[DFT-PBEsol] Cd₃OSeTe₄Zn₃ (Cm) (remark: doubtful: the cell and its end members may not have kept one structure): mixing enthalpy with respect to Cm Cd₃Zn₃Se₂Te₄ and Cm Cd₃Zn₃O₂Te₄ = 33.75 meV atom⁻¹